Simulation summary

MgZn2SSe2 in Imm2, (100) surface, 9.9 Å film by HSE06 -> ionization potential 6.45 eV
ordered RuGe0.5Sn0.5 in P4/mmm, Ru_Sn[0] defect, 32-atom supercell by r2SCAN -> D(E) averaged from about 0.4 eV below to about 0.4 eV above E_F 0.438 states/eV per atom
Au2Cu3 in I4/mmm by r2SCAN -> formation enthalpy -0.04 eV atom⁻¹
Hf3GeO8 in P2/m, V_O[0] defect (site 4 of 4), 24-atom supercell, referenced to the pure elements by HSE06 -> E_f 7.02 eV
Cu4PdYb in F-43m, Y_Yb defect, 1 out of 4 by PBEsol (remark: doubtful: the average over energy may be far from the value at the Fermi level itself, and can even change the other way) -> D(E) averaged from about 0.4 eV below to about 0.4 eV above E_F 1.819 states/eV per atom
ZnNi2La2 in Immm, V_La[0] defect, 30-atom supercell by r2SCAN+rVV10+SOC -> D(E) averaged from about 0.4 eV below to about 0.4 eV above E_F 0.738 states/eV per atom
Ca2CdAsSb in Cmc21, (100) surface, 6.6 Å film by TASK -> calculated minimum vertical band gap 1.240 eV
Cr2Ta4C3 in P3m1, Hf_Ta defect (site 4 of 4), 1 out of 16 by HSE06 -> energy of substitution 0.38 eV